Calculated properties

At the rev-vdW-DF2 level, an ordered monolayer of the sulfonic acid C18H38O3S (R-SO3H → RSO3* + ½ H2, R = octadecyl) on bare Cu(111) (5.21 molecules per nm², 2 per cell) (remark: this kind of calculation missed its lab check; such tilts were far too large) shows an average chain tilt angle with respect to the surface normal of 29 deg.